DFT results

Compound; Symmetry; System; Method; Remark; Result
RbCsPtF6; P312; -; r2SCAN+SOC; -; volume per atom 22 Å^3/atom
ZnScAlSSe3; P1; -; mBJ; -; average electron effective mass 1.06 m_e
monoclinic Al2Ga2SiO8; C2/m; -; DFT-PBEsol; -; calculated E_g 3.4 eV
orthorhombic FeMg2; Cmcm; -; DFT-PBEsol; without LO-TO splitting; highest phonon wavenumber at q = 0 (without LO–TO splitting) 321 cm-1
orthorhombic W3S8O; Cmmm; pressure: 6 GPa; MACE-MPA-0 (machine-learned potential); without LO-TO splitting; highest phonon wavenumber at q = 0 (without LO–TO splitting) 512 cm-1
tetragonal VW2B2; P4/mbm; -; SCAN; -; density of states N(E) averaged over approximately E_F ± 0.2 eV 0.396 states/eV per atom
orthorhombic LuInSe2; Amm2; -; MVS; doubtful; m_h* (harmonic average over directions) 0.095 m_e
MoPt3Zn2; P4/mmm; -; r2SCAN+D3(BJ)-ATM; -; ΔH_f -0.5 eV atom⁻¹